Calculated properties

Mo5VW2 (space group #139) by DFT (r2SCAN) => principal EFG component Vzz at the V site 0.12 ×10²¹ V/m², vanadium electric field gradient (EFG) asymmetry parameter 0.00, modulus of the vanadium nuclear quadrupole coupling e²Qq/h 0.148 MHz, frequency of the uppermost V NQR line 0.032 MHz, principal EFG component Vzz at the W site 1.30 ×10²¹ V/m², tungsten electric field gradient (EFG) asymmetry parameter 0.24
Al4CoFeY2 (space group #38) by DFT (r2SCAN) => principal EFG component Vzz at the Fe site -2.36 ×10²¹ V/m², iron electric field gradient (EFG) asymmetry parameter 0.15, principal EFG component Vzz at the Co site -1.64 ×10²¹ V/m², cobalt electric field gradient (EFG) asymmetry parameter 0.84, modulus of the cobalt nuclear quadrupole coupling e²Qq/h 16.6 MHz, frequency of the uppermost Co NQR line 3.29 MHz
HgNp3O12Tl2 (space group #12) by DFT (r2SCAN) => principal EFG component Vzz at the Tl site -10.9 ×10²¹ V/m², thallium electric field gradient (EFG) asymmetry parameter 0.85
BRu6W2 (space group #225) by DFT (r2SCAN) => principal EFG component Vzz at the W site 0.00 ×10²¹ V/m², principal EFG component Vzz at the Ru site -4.50 ×10²¹ V/m², ruthenium electric field gradient (EFG) asymmetry parameter 0.00, modulus of the ruthenium nuclear quadrupole coupling e²Qq/h 50.1 MHz, frequency of the uppermost Ru NQR line 15.0 MHz, principal EFG component Vzz at the B site 0.00 ×10²¹ V/m²
Cs2NaCoO4 (space group P21/m) by r2SCAN+U => principal EFG component Vzz at the Na site 0.77 ×10²¹ V/m², sodium electric field gradient (EFG) asymmetry parameter 0.05, modulus of the sodium nuclear quadrupole coupling e²Qq/h 1.94 MHz, frequency of the uppermost Na NQR line 0.969 MHz, principal EFG component Vzz at the Co site 2.49 ×10²¹ V/m², cobalt electric field gradient (EFG) asymmetry parameter 0.37
Zr2Co3Ga5 (space group Ibam) by DFT (r2SCAN) => principal EFG component Vzz at the Zr site 8.66 ×10²¹ V/m², zirconium electric field gradient (EFG) asymmetry parameter 0.10, modulus of the zirconium nuclear quadrupole coupling e²Qq/h 36.9 MHz, frequency of the uppermost Zr NQR line 11.0 MHz
P2RhTi3 (space group #115) by DFT (r2SCAN) => principal EFG component Vzz at the Rh site 5.02 ×10²¹ V/m², rhodium electric field gradient (EFG) asymmetry parameter 0.00, principal EFG component Vzz at the P site -1.58 ×10²¹ V/m², phosphorus electric field gradient (EFG) asymmetry parameter 0.32
Al3Ge2Mg3Rh (space group #189) by DFT (r2SCAN) => principal EFG component Vzz at the Al site 1.32 ×10²¹ V/m², aluminum electric field gradient (EFG) asymmetry parameter 0.65, modulus of the aluminum nuclear quadrupole coupling e²Qq/h 4.68 MHz, frequency of the uppermost Al NQR line 1.31 MHz